When Mg2Ta2O7 (Fd-3m) is calculated with GGA-PBEsol, the electron effective mass is 0.46 m_e.
When Al4S4IClBr2 (P1) is calculated with r²SCAN+D4, the electron effective mass is 0.57 m_e.
We ran HSE06 on BaSrGe (F-43m) and found that its electron effective mass is 0.96 m_e.
We ran r²SCAN+D4 on Ca2MgSbBi (Cmc21) and found that its electron effective mass is 0.30 m_e.
We ran r²SCAN-L on Rb2MgZn2Se4 (C2/m) and found that its electron effective mass is 0.23 m_e.
When ordered Ga0.625Al0.375Sb (Amm2) is calculated with LDA, the electron effective mass is 0.02 m_e.
When Na3In3Se2S4 (C2/m) is calculated with r²SCAN+rVV10 (remark: doubtful), the electron effective mass is 0.49 m_e.
We ran AM05 on Sr2ZnO2I2 (C2/m) and found that its electron effective mass is 0.32 m_e.
When CsRbKAt3 (C2/m) is calculated with optB88-vdW, the electron effective mass is 0.28 m_e.
We ran GGA-PBEsol on BaSr4N2S2 (C2/m) and found that its electron effective mass is 0.30 m_e.
We ran r²SCAN on Ba2GaSbO6 (Fm-3m) and found that its electron effective mass is 0.18 m_e.
We ran r²SCAN on Ga6P3Sb2As (Cm) and found that its electron effective mass is 0.23 m_e.
When CsZnTlH4 (I4mm) is calculated with GGA-PBEsol, the electron effective mass is 0.56 m_e.
We ran r²SCAN on Zn2OS (I-42d) and found that its electron effective mass is 0.18 m_e.
When MgGaAlS3Te (P1) is calculated with PBEsol+D3, the electron effective mass is 0.42 m_e.
We ran rVV10+SOC on MgTlSbCl6 (P312) (remark: doubtful: it relaxed to a cell whose proportions differ from the given one's by over 8%) and found that its electron effective mass is 1.61 m_e.
When HgTl2PbCl4 (C2/m) is calculated with LDA, the electron effective mass is 0.31 m_e.
When BSi2P (I-42d) is calculated with r²SCAN (remark: doubtful), the electron effective mass is 0.30 m_e.
We ran r²SCAN on K2HgSiS3Se (Cm) and found that its electron effective mass is 0.26 m_e.
When Sc3GaSe4Te2 (C2) is calculated with HSE12s, the electron effective mass is 0.27 m_e.
We ran SG4 on Li3TaSSe3 (R3m) (remark: doubtful) and found that its electron effective mass is 1.73 m_e.
When CsCaSbCl6 (P312) is calculated with r²SCAN+D3(BJ)-ATM, the electron effective mass is 1.28 m_e.
We ran HLE17 on K2CaCdSb2 (P-4m2) and found that its electron effective mass is 0.17 m_e.
When Cs2HgFBr3 (Immm) is calculated with r²SCAN, the electron effective mass is 0.53 m_e.
We ran SCAN+rVV10 on BaSrBiF (P4/nmm) (remark: doubtful) and found that its electron effective mass is 1.18 m_e.
We ran r²SCAN on Li2MgSnS4 (P2/m) and found that its electron effective mass is 0.44 m_e.
We ran optPBE-vdW on ZrGeO4 (I41/amd) and found that its electron effective mass is 0.58 m_e.
When Fr2NaTlF6 (Fm-3m) is calculated with LDA+SOC, the electron effective mass is 0.55 m_e.
When ZnInGaSe4 (I-4) is calculated with PBEsol+D3, the electron effective mass is 0.11 m_e.
When Rb2PdH6 (Fm-3m) is calculated with r²SCAN, the electron effective mass is 0.70 m_e.
We ran AM05 on Cs2HfBr2I4 (C2/m) (remark: doubtful) and found that its electron effective mass is 1.24 m_e.
We ran GGA-PBEsol on GaPS2Se2 (C2) and found that its electron effective mass is 0.64 m_e.